At the PET-MAD-S 1.6 (machine-learned potential) level, CdSr4Zn (No. 129) shows a VRH shear modulus G of 12.59 GPa, an E_Hill of 30.26 GPa, a C11 of 36.76 GPa, a C12 of 5.89 GPa, a C13 of 9.85 GPa and a C33 of 27.97 GPa. At the GGA-PBEsol level, AuInTe2 (No. 122) shows a VRH shear modulus G of 15.93 GPa, an E_Hill of 43.23 GPa, a C11 of 63.02 GPa, a C12 of 43.98 GPa, a C13 of 44.16 GPa and a C33 of 62.60 GPa. At the PET-OMat-S (machine-learned potential) level, YCuZnAl2 (I4mm) shows a VRH shear modulus G of 38.79 GPa, an E_Hill of 100.7 GPa, a C11 of 116.1 GPa, a C12 of 56.71 GPa, a C13 of 71.45 GPa and a C33 of 115.0 GPa. According to MEAM (force field), Cr5Fe (No. 65) has a VRH shear modulus G of 107.6 GPa, an E_Hill of 272.0 GPa, a ν_H of 0.264, a longitudinal sound speed in the polycrystalline material of 6.763 km s⁻¹, a transverse sound velocity v_t of the polycrystalline aggregate of 3.830 km s⁻¹ and a Debye characteristic temperature from elastic data of 555.1 K. At the SOGGA level, Cs2MgGe (Cmcm) (on the lattice of Cs2MgPb) shows a VRH shear modulus G of 3.07 GPa, an E_Hill of 7.82 GPa, a ν_H of 0.273, a longitudinal sound speed in the polycrystalline material of 1.732 km s⁻¹, a transverse sound velocity v_t of the polycrystalline aggregate of 0.968 km s⁻¹ and a Debye characteristic temperature from elastic data of 89.58 K. At the r²SCAN level, InScSe2 (No. 164) shows a VRH shear modulus G of 21.32 GPa, an E_Hill of 55.07 GPa, a C11 of 78.57 GPa, a C12 of 25.23 GPa, a C13 of 25.04 GPa and a C33 of 88.83 GPa. At the PET-MAD-S 1.6 (machine-learned potential) level, AlIn7N8 (No. 38) shows a VRH shear modulus G of 60.85 GPa, an E_Hill of 160.1 GPa, a ν_H of 0.316, a H_V (empirical estimate) of 9.188 GPa, a longitudinal sound speed in the polycrystalline material of 5.859 km s⁻¹ and a transverse sound velocity v_t of the polycrystalline aggregate of 3.039 km s⁻¹. At the MEAM (force field) level, Pt3V (No. 59) shows a VRH shear modulus G of 101.0 GPa, an E_Hill of 270.5 GPa, an energy relative to the Pm-3m phase of -67.75 meV atom⁻¹, a ν_H of 0.339, a longitudinal sound speed in the polycrystalline material of 4.781 km s⁻¹ and a transverse sound velocity v_t of the polycrystalline aggregate of 2.357 km s⁻¹. According to SevenNet-0 (machine-learned potential), AlGaInSb3 (No. 1) (atomic ordering with P1 symmetry) has a VRH shear modulus G of 13.42 GPa, an E_Hill of 35.72 GPa, a maximum phonon frequency at Γ (simulation cell) of 267.4 1/cm, a total-energy difference E − E(ordered I4mm) of -5.551 meV atom⁻¹, a ν_H of 0.331 and a longitudinal sound speed in the polycrystalline material of 3.052 km s⁻¹. At the GGA-PBEsol level, vacancy-ordered double perovskite Rb2SnCl6 (Fm-3m) (on the lattice of Cs2SnCl6) shows a VRH shear modulus G of 4.87 GPa, an E_Hill of 12.05 GPa, a C11 of 12.95 GPa, a C12 of 4.95 GPa and a C44 of 5.56 GPa. According to PET-OMat-S (machine-learned potential), Lu2IrCrO8 (Cmmm) has a VRH shear modulus G of 73.30 GPa, an E_Hill of 189.3 GPa, a ν_H of 0.291, a longitudinal sound speed in the polycrystalline material of 5.550 km s⁻¹, a transverse sound velocity v_t of the polycrystalline aggregate of 3.011 km s⁻¹ and a Debye characteristic temperature from elastic data of 432.6 K. According to r²SCAN, Hg2SSeTl4 (No. 10) has a VRH shear modulus G of 5.89 GPa, an E_Hill of 15.49 GPa, a ν_H of 0.316, a longitudinal sound speed in the polycrystalline material of 1.594 km s⁻¹, a transverse sound velocity v_t of the polycrystalline aggregate of 0.828 km s⁻¹ and a Debye characteristic temperature from elastic data of 86.76 K. At the PET-OMAD-S (machine-learned potential) level, Al4InRh5 (No. 123) shows a VRH shear modulus G of 87.37 GPa, an E_Hill of 225.8 GPa, a C11 of 305.4 GPa, a C12 of 108.1 GPa, a C13 of 139.3 GPa and a C33 of 245.4 GPa. According to PET-OMat-S (machine-learned potential), Pd3W (No. 223) has a VRH shear modulus G of 57.37 GPa, an E_Hill of 158.0 GPa, a C11 of 418.1 GPa, a C12 of 111.8 GPa, a C44 of 25.46 GPa and a ν_H of 0.377. At the PET-OMat-S (machine-learned potential) level, MgTi3N (Pm-3m) shows a VRH shear modulus G of 76.07 GPa, an E_Hill of 192.9 GPa, a C11 of 237.2 GPa, a C12 of 89.56 GPa, a C44 of 77.61 GPa and a ν_H of 0.268. At the PET-OMat-S (machine-learned potential) level, La2GdAg (I4/mmm) shows a VRH shear modulus G of 20.27 GPa, an E_Hill of 50.65 GPa, a C11 of 62.69 GPa, a C12 of 19.32 GPa, a C13 of 26.25 GPa and a C33 of 39.10 GPa. At the r²SCAN level, PtCoAl (C2/m) (remark: doubtful) shows a VRH shear modulus G of 66.09 GPa, an E_Hill of 176.6 GPa, a ν_H of 0.336, a longitudinal sound speed in the polycrystalline material of 4.775 km s⁻¹, a transverse sound velocity v_t of the polycrystalline aggregate of 2.374 km s⁻¹ and a Debye characteristic temperature from elastic data of 335.1 K. According to PET-OMat-S (machine-learned potential), CrGaO6V2 (No. 146) has a VRH shear modulus G of 77.23 GPa, an E_Hill of 204.7 GPa, a C11 of 314.4 GPa, a C12 of 161.9 GPa, a C13 of 134.0 GPa and a C33 of 279.2 GPa. At the PET-OMat-S (machine-learned potential) level, Heusler MnPd2Sn shows a VRH shear modulus G of 23.29 GPa, an E_Hill of 65.66 GPa, a C11 of 124.5 GPa, a C12 of 119.3 GPa, a C44 of 65.56 GPa and a ν_H of 0.410. According to MACE-MPA-0 (machine-learned potential), Hf3Co2Pd2Si5 (Pmm2) has a VRH shear modulus G of 53.07 GPa, an E_Hill of 143.3 GPa, a ν_H of 0.350, a longitudinal sound speed in the polycrystalline material of 5.234 km s⁻¹, a transverse sound velocity v_t of the polycrystalline aggregate of 2.515 km s⁻¹ and a Debye characteristic temperature from elastic data of 330.0 K. According to PET-OMat-S (machine-learned potential), CuGa2MnRu4 (No. 123) has a VRH shear modulus G of 90.12 GPa, an E_Hill of 236.4 GPa, a C11 of 366.7 GPa, a C12 of 83.47 GPa, a C13 of 177.3 GPa and a C33 of 272.1 GPa. At the LDA level, CaNO2Ta (No. 123) shows a VRH shear modulus G of 127.3 GPa, an E_Hill of 321.6 GPa, a C11 of 491.5 GPa, a C12 of 89.08 GPa and a C13 of 98.53 GPa. At the GGA-PBEsol level, Br2ClK3 (No. 164) shows a VRH shear modulus G of 8.71 GPa, an E_Hill of 22.17 GPa, a C11 of 27.26 GPa, a C12 of 9.02 GPa and a C13 of 12.66 GPa. According to LDA, BaFMgP (No. 129) has a VRH shear modulus G of 36.01 GPa, an E_Hill of 90.13 GPa, a C11 of 126.4 GPa, a C12 of 25.62 GPa and a C13 of 42.76 GPa.